First-principles data

Formula; Symmetry; Functional; Remark; Bulk-to-shear modulus ratio; Longitudinal acoustic velocity [km s⁻¹]; Transverse wave speed cT [km s⁻¹]; Mean sound speed [km s⁻¹]; Debye characteristic temperature [K]; κ_min [W/m-K]
C13H16BNO2; C2/c; r2SCAN+rVV10; -; 2.47; 3.23; 1.66; 1.86; 262; 0.82
YRhBi2; I4/mmm; r2SCAN+rVV10; metallic, and in good metals electrons carry most of the heat; 2.91; 3.26; 1.59; 1.78; 183; 0.42
CaAg2Sn; Pmmn; DFT-r2SCAN; metallic, and in good metals electrons carry most of the heat; 2.20; 3.01; 1.60; 1.79; 188; 0.43
Y3Au4Ga2; C2/m; DFT-r2SCAN; metallic, and in good metals electrons carry most of the heat; 2.43; 3.84; 1.98; 2.22; 240; 0.57